1. Ba2CuO2Cl in R3m, rhombohedral: an optimally tuned hybrid (PBE-based, with a spin-orbit correction) calculated direct–fundamental bandgap difference (optimally tuned hybrid functional) 0.02 eV
2. CsRbBr2 in Fm-3m: an optimally tuned hybrid (PBE-based, with a spin-orbit correction) calculated direct–fundamental bandgap difference (optimally tuned hybrid functional) 0.00 eV
3. Ca2(BH4)3Cl in C2221: an optimally tuned hybrid (PBE-based) calculated direct–fundamental bandgap difference (optimally tuned hybrid functional) 0.00 eV, tuned fraction of short-range exact exchange 46.0 %, spatial spread of the Wannier orbital on which the hybrid functional is tuned 1.38 Å²
4. chalcopyrite AgInS2 in I-42d: an optimally tuned hybrid (PBE-based, with a spin-orbit correction) calculated direct–fundamental bandgap difference (optimally tuned hybrid functional) 0.00 eV